Simulation summary

Task: estimate the transition-state theory on optB88-vdW//r2SCAN+rVV10 result for pyridine adsorbed on bare Cu(111) (0.88 nm² cell) (remark: not checked against measurements).
Answer: E_a(molecular desorption, 250 °C) in the Arrhenius rate law 0.73 eV, lg(k_des/s⁻¹), molecular desorption, T = 150 °C 7.7, lg(k_des/s⁻¹), molecular desorption, T = 250 °C 9.4, lg(k_des/s⁻¹), molecular desorption, T = 350 °C 10.5 and lg(k_des/s⁻¹), molecular desorption, T = 450 °C 11.3

Task: estimate the LC-ωPBE-D3(BJ)/SMD//B3LYP-D4 result for wet-chemical Ge-H bond oxidation by aqueous H2O2 in a GeH(SiH3)(OH)-H cluster representing SiGe (single-step oxidation in 1 M etchant, 3 extra water molecules treated explicitly) (remark: this method missed its lab check; the change with temperature is unreliable; B3LYP-D4 and ωB97M-V disagree, so the saddle may be misplaced; ωB97M-V's barriers for Ge and SiGe are far above those from measured etch rates).
Answer: log10 of the Eyring rate constant per bond (s⁻¹) at 80 °C and 1 M etchant -16.2

Task: estimate the r2SCAN ΔSCF on r2SCAN+rVV10 geometries result for a Cl atom (bonded to B, and to Ga of the surface) of intact adsorbed BCl3 on bare amorphous InGaZnO4 (coverage 0.86 per nm²) (remark: not checked against measurements; one small patch, and a learned potential made the glass; partly dissociated, with a bond stretched by over 18%; at best metastable, as a reacted form is lower).
Answer: Cl 2p3/2 CLS vs. B-bonded Cl in gas-phase BCl3 -1.63 eV, initial-state component of the Cl 2p3/2 binding energy shift with respect to Cl bound to B in gaseous BCl3 0.18 eV and final-state contribution to the Cl 2p3/2 core-level shift relative to Cl bonded to B in gas-phase BCl3 -1.81 eV

Task: estimate the HSE06 hybrid DFT result for the point defect Al(C) in 4H-carborundum (lowest-energy configuration for each charge state) (remark: the same atoms are lower as another defect; the spin is unsure; not checked against measurements).
Answer: (+1/0) charge transition level above the VBM at -1.5% hydrostatic volume change 1.469 eV, (+1/0) charge transition level above the VBM at +1.5% hydrostatic volume change 1.404 eV, CTL (+1/0) referenced to the valence band edge, -2% in-plane biaxial strain on (001) 1.536 eV, CTL (+1/0) referenced to the valence band edge, +2% in-plane biaxial strain on (001) 1.186 eV and (+1/0) charge transition level above the VBM at +1% strain under uniaxial stress along [100], most favorable defect orientation 1.317 eV

Q: What does r2SCAN+rVV10//rev-vdW-DF2 give for the reaction Al(CH3CH(CH2)CH3)3Cl* + NiCl* → Al(CH3CH(CH2)CH3)2Cl* + Ni(CH3CH(CH2)CH3)Cl* on Al/Ni-terminated NiAl(110) (remark: this method puts whole depositions too far uphill)?
A: The reaction energy with each species adsorbed separately is -1.21 eV.

Task: estimate the r2SCAN+rVV10 result for Si(OEt)4 adsorbed on fluorinated monoclinic HfO2(001), with 7.6 bridging F per nm² (undissociated, 0.95 molecules/nm²) (remark: one of several forms of this termination; the surface is metastable, as it has a lower form; at best metastable, as a reacted form is lower in r2SCAN+rVV10).
Answer: net Bader charge of the adsorbate 0.20 e and E_vac(after adsorption) − E_vac(before adsorption) -0.60 eV

Task: estimate the harmonic transition-state theory on rev-vdW-DF2 result for the dissociation of star-shaped C4* into CCC* and C* on Si-terminated CoSi2(111) (star-C4: three bare carbon atoms around a fourth) (remark: this method missed its lab check on barriers; the surface itself rearranges).
Answer: log10 of the forward rate coefficient in s⁻¹ at 200 °C -0.1, log10 of the forward rate coefficient in s⁻¹ at 300 °C 2.3 and log10 of the forward rate coefficient in s⁻¹ at 400 °C 4.0

Task: estimate the r2SCAN+rVV10//rev-vdW-DF2 result for the reaction CHCO* → CH* + CO* on Rh(211) (remark: not checked against measurements; the slab's lower magnetic state isn't used).
Answer: reaction energy with each species adsorbed separately -0.82 eV

Task: estimate the HSE06-D3(BJ)//r2SCAN+rVV10 result for the etch step (*Ge)(*GeH)GeF2 + F2(g) → (*Ge)GeF3 + *GeHF (F2 breaking the Ge-Ge chain bond; once the site has reacted with 1 HF) on Ge(110) with a monolayer of H (one on each outermost Ge atom) (1.36 nm² slab model) (remark: not checked against measurements).
Answer: product energy relative to the separated reactants -5.71 eV and reaction energy from separated reactants to product at the most favorable site found -5.96 eV

Task: estimate the transition-state theory on HSE06-D3(BJ)//r2SCAN+rVV10 result for the reaction O-H* + MoO2Cl2 → O-MoO2Cl* + HCl at a full inhibitor layer of acetic acid (bound by AcOH + OH* → C2H3O2* + H2O; 3.4 per nm²) on OH-terminated a-WO3 (4.1 OH/nm²) as a model for tungsten native oxide (10 Pa gas pressure, 1.46 nm² cell) (remark: not checked against measurements; one patch of a glass that a learned potential made; with estimated vibrations).
Answer: decadic logarithm of the rate constant for release of the gaseous product from the surface in s⁻¹ at 400 °C 13.1

Task: estimate the r2SCAN molecular dynamics result for one impact of a neutral 6.8 eV Xe atom on clean Pt(111) surface (45° off normal, 0 K slab, initial line of flight 1.63 and 1.95 Å from two outermost-layer Pt atoms) (remark: not checked against measurements; one trajectory, not a mean).
Answer: number of ruptured substrate bonds in the final configuration 0.00

Q: What does r2SCAN meta-GGA give for O at the Rh(111)/3C-SiC(111) coincidence interface with Si-terminated SiC (A = 0.75 nm² per solute, coincidence lattice of 4:3 surface meshes, azimuthal rotation 30°, SiC strained by 0.7% and 0.7%) (remark: this method missed its lab check; an idealized interface, with no sites tried inside the SiC; the conductor would break within itself first; includes a transfer of charge that parted faces wouldn't have)?
A: The ΔW_sep per solute atom (Rice-Wang), solute on the SiC fracture surface, negative for embrittlement is -2.87 eV and the change in work of separation per unit area, solute on the SiC fracture surface is -0.61 J m-2.

Q: What does RPBE//r2SCAN+rVV10 give for the ligand transfer F* + GaCl3 → Cl* + GaFCl2, which hands Cl to a top Al atom (originally bonded to 5 F) on α-AlF3(01-12) at its fivefold site (1.92 nm² cell) (remark: not checked against measurements; the ligand ends on another atom)?
A: The energy change of reaction, separated reactants to products after desorption is 0.75 eV.

Q: What does harmonic transition-state theory on optB88-vdW//rev-vdW-DF2 give for SiH4* + F* -> SiH3* + HF* on Mo (111) (remark: the same calculation in rev-vdW-DF2 missed its lab check on barriers; the barrier may be far too high, as the path may not begin at the reactant's lowest pose; probably too high; only an estimate, as no saddle converged)?
A: The log10 of the forward rate constant in s⁻¹ at 200 °C, per site at unit coverages is 6.7, the log10 of the forward rate constant in s⁻¹ at 300 °C, per site at unit coverages is 7.7, the log10 of the forward rate constant in s⁻¹ at 400 °C, per site at unit coverages is 8.5 and the 300 °C reverse rate constant per site at unit coverages, log10(k/s⁻¹) is 8.7.

Task: estimate the CCSD(T)//ωB97X-D3(BJ) result for the gas-phase dissociative electron attachment e⁻ + SiH3(OEt) → SiH3 + OEt⁻ (remark: not checked against measurements).
Answer: 0 K thermochemical limit for the reaction 3.08 eV

Q: What does r2SCAN+rVV10 give for HCOOH on p(2×2)-O/Ru(0001), 0.25 ML O in hcp hollows (undissociated, 0.99 molecules/nm²)?
A: The energy cost of deforming the surface to its adsorbed geometry is 0.06 eV, the deformation energy of the adsorbate is 0.17 eV, the interaction energy of the deformed adsorbate and surface is -1.52 eV, the E_ads,nl (nonlocal dispersion part of the adsorption energy) is -0.27 eV, the zero-point energy change upon adsorption (ΔZPE) is 0.03 eV and the maximum adsorbate vibrational wavenumber (harmonic approximation) is 3081 1/cm.

Q: What does rev-vdW-DF2 give for the band of the P-H stretch of PH2 bonded to Si (2 modes per cell) at the reacting site after the step PH3(g) → PH2* + H* (at two bonded surface atoms (bare Si and bare Si)) on otherwise H-terminated Si(110) (A_cell = 1.3 nm²) (remark: not checked against measurements; the product may have lower forms)?
A: The infrared intensity per cell for polarization perpendicular to the surface is 0.4 km/mol.

Q: What does rev-vdW-DF2 give for a parallel bilayer of PtSe2 on HfSe2 in AbC CaB stacking (bottom-up stacking notation, uppercase anions, strained into a commensurate 1×1 cell) (remark: not checked against measurements)?
A: The dipole potential step (upper vacuum relative to lower vacuum) is 75.1 mV.

Q: What does ωB97M-V/SMD//B3LYP-D4 give for the first intermediate in the aqueous cleavage of the Si-N bond of Si(NH2)2(OH)-NH2 (a cluster model of silicon nitride) by acid hydrolysis with H3O⁺ (3 further explicit waters, etchant at 1 mol/L, associative path; at this point: adduct) (remark: a structure keeps a stray imaginary mode)?
A: The Wiberg bond index of the Si–N bond to the leaving group is 0.44, the central Si atomic charge (IAO) is 1.77 e and the intrinsic atomic orbital (IAO) charge of the departing nitrogen is -0.77 e.

Task: estimate the RPBE//r2SCAN+rVV10 result for the reaction SiH4(g) → SiH3* + H* (dissociative adsorption) at the two atoms of one dimer (bare Si and bare Si) on clean Si(001)-2×1 with one Ge atom just underneath the site (lateral cell area of 2.36 nm²) (remark: r2SCAN+rVV10 missed its lab check on barriers).
Answer: E_a from the adsorbed state 0.29 eV, ΔE_TS with reactants at infinite separation as reference 0.29 eV and reverse activation energy 1.98 eV

Q: What does r2SCAN meta-GGA give for the 12 O atoms (those within 4 Å of the defect) at an O vacancy (charge 0; the missing O was bonded to 1 In and 2 Ga; nearest metals Ga at 1.6 Å, Ga at 1.6 Å, In at 2.7 Å, Ga at 3.2 Å and Zn at 3.3 Å) in a-In–Ga–Zn–O with cation ratio In:Ga:Zn = 2:1:2 (remark: not checked against measurements; a learned potential made the glass)?
A: The mean O 1s binding energy shift in the initial-state approximation, relative to the same atoms without the defect is -0.05 eV.

Q: What does r2SCAN+rVV10 give for cadmium zirconate (CdZrO3) (space group R3c) (remark: this method missed its lab check)?
A: The calculated E_gap is 3.18 eV.

Task: estimate the transition-state theory on optB88-vdW//r2SCAN+rVV10 result for (cyclopentadienyl)trimethoxohafnium adsorbed on a full inhibitor layer of (dimethylamino)trimethylsilane (bound by SiMe3(NMe2) + H* → SiC3H9* + C2H7N; 2.8 per nm²), less one molecule per cell, on a-SiO2 with an OH site density of 4.1 sites/nm² (slab cell with a surface area of 1.45 nm²) (remark: not checked against measurements; one patch of a glass that a learned potential made; the slab has a lower form; with estimated vibrations).
Answer: E_a(molecular desorption, 250 °C) in the Arrhenius rate law 0.87 eV, lg(k_des/s⁻¹), molecular desorption, T = 150 °C 8.0, lg(k_des/s⁻¹), molecular desorption, T = 250 °C 10.0 and lg(k_des/s⁻¹), molecular desorption, T = 350 °C 11.3

Task: estimate the LAK ΔSCF on r2SCAN geometries result for an O atom (of a hydroxyl; neighbours In at 2.12 Å (which has 6 O), In at 2.12 Å (5 O); H at 0.992 Å; 0.99 Å from the defect) at interstitial H (charge -1; as a hydroxyl; nearest metals In at 2.6 Å, In at 2.6 Å, In at 2.6 Å, In at 2.7 Å and In at 3.4 Å) in a-In–Ga–Zn–O with cation ratio In:Ga:Zn = 10:1:1 (remark: a learned potential made the glass; it may ionize in a larger cell; metals trap two of the electrons, and in HSE06 such forms are almost never as stable as charge +1; without the cell's charged background, about 0.2 eV higher per unit of positive charge).
Answer: core-electron binding energy shift ΔCEBE of O 1s from the O mean in the defect-free film 1.21 eV

Task: estimate the r2SCAN meta-GGA result for polar orthorhombic (space group No. 29) Hf0.5Zr0.5O2 co-substituted with Y (6.25% of cation sites) and Sc (6.25% of cation sites) plus compensating O-site vacancies (3.12% of O sites) (cell and ions relaxed to zero stress, single Hf14Zr14Y2Sc2O62 SQS cell, single-domain state, 1 along the long axis, 3 along P measured from the fluorite phase) (remark: not checked against measurements; the polar phase is strongly distorted).
Answer: stiffness matrix element C44 62 GPa, stiffness matrix element C55 39 GPa and stiffness matrix element C66 75 GPa

Q: What does r2SCAN ΔSCF on r2SCAN+rVV10 geometries give for a Cl atom (in Cl2HHfO; bonded to Hf, and to Zr of the surface) of the adsorbed product of the step O-HfCl3* + H2O → O-HfCl2(OH)* + HCl (earlier: HfCl4 binds at O-H and loses Cl as HCl) on hydroxyl-covered monoclinic ZrO2(-111) with a bridging OH density of 4.5 × 10¹⁴ cm⁻² (θ = 0.75 nm⁻²) (remark: not checked against measurements; the product may have lower forms)?
A: The Cl 2p3/2 CLS vs. Hf-bonded Cl in gas-phase HfCl4 is -2.59 eV, the initial-state component of the Cl 2p3/2 binding energy shift with respect to Cl bound to Hf in gaseous HfCl4 is -1.39 eV and the final-state contribution to the Cl 2p3/2 core-level shift relative to Cl bonded to Hf in gas-phase HfCl4 is -1.20 eV.

Q: What does r2SCAN+rVV10 give for the reaction RuCp2 → Ru(C5H5)* + C5H5* (RuCp2 = bis(cyclopentadienyl)ruthenium) on OH-terminated wz-CoO(0001), 5.7 bridge-bonded OH per nm², a model for cobalt's native oxide (slab cell with a surface area of 1.40 nm²)?
A: The d_Ru-O (new bond, product state) is 2.05 Å and the d_C-Co (new bond, product state) is 2.18 Å.

Task: estimate the PBE0-D3(BJ)//ωB97X-D3(BJ) result for the gas-phase dissociation Ta(SiMe3)Cl4 → TaCl4 + SiMe3 (remark: not checked against measurements).
Answer: bond dissociation energy D_0 2.07 eV

Q: What does rev-vdW-DF2 give for Ni(C2H5)Cl/Ni(111)?
A: The minimum Ni-Ni bond length between adsorbate and surface is 2.30 Å, the minimum adsorbate–surface C–Ni distance is 2.20 Å, the minimum adsorbate–surface Cl–Ni distance is 2.27 Å, the intra-adsorbate Ni–C bond length is 1.93 Å, the longest C-H bond length in the adsorbate is 1.13 Å and the d(C–C) in the adsorbate is 1.53 Å.

Q: What does scalar-relativistic r2SCAN give for a single gas-phase pair of neutral Ag and Os atoms (lowest of the calculated electronic states)?
A: The highest occupied orbital eigenvalue ε_H at 0.9 Å is -5.07 eV, the highest occupied orbital eigenvalue ε_H at 1 Å is -5.25 eV, the highest occupied orbital eigenvalue ε_H at 1.1 Å is -5.36 eV, the highest occupied orbital eigenvalue ε_H at 1.2 Å is -5.04 eV, the highest occupied orbital eigenvalue ε_H at 1.3 Å is -4.76 eV and the highest occupied orbital eigenvalue ε_H at 1.4 Å is -4.76 eV.

Task: estimate the HSE06 on r2SCAN geometries result for a Ga atom (neighbours O at 1.83, 1.84 and 1.86 Å; nearest metal Ga at 3.09 Å; 1.74 Å from the defect) at an O vacancy (charge +1; the missing O was bonded to 1 In and 2 Ga; nearest metals Ga at 1.7 Å, In at 1.9 Å, Ga at 2.5 Å, Ga at 3.3 Å and In at 3.4 Å) in a-In-Ga-O (cation ratio In:Ga = 1:1) (remark: not checked against measurements; a learned potential made the glass; this method's Ga and In couplings were 30 to 70% too small in two measured radicals; the isotropic part lacks core polarization; this form is never the stable one in HSE06).
Answer: isotropic average Tr(A)/3 of the ⁶⁹Ga hyperfine tensor 774 MHz, principal ⁶⁹Ga hyperfine coupling constant of smallest magnitude 721 MHz, ⁶⁹Ga hyperfine principal value (intermediate in magnitude) 723 MHz and ⁶⁹Ga hyperfine tensor eigenvalue of greatest magnitude 878 MHz

Q: What does r2SCAN-D4//ωB97X-D3(BJ) give for dissociative electron capture by gaseous TaFCl3 to give TaFCl2 + Cl⁻ (remark: not checked against measurements; a ground state's spin is unsure)?
A: The 0 K thermochemical limit for the reaction is 0.82 eV.